DFT results

Formula; Case; Method; Result
β-gallium monosulfide; under biaxial strain of +3% in the (0001) plane, other dimensions fixed; PBEsol+D3(BJ); "E_strained − E_unstrained 15.62 meV/atom; average of the two in-plane principal stresses (tension taken as positive) 4.023 GPa"
ordered MgI₁.₂₅Br₀.₇₅; isolated sheet, under an in-plane biaxial strain of +1.5%; PET-OMAD-S (machine-learned potential); "E_strained − E_unstrained 2.436 meV/atom; mean in-plane 2D stress (positive = tensile) 0.542 N/m"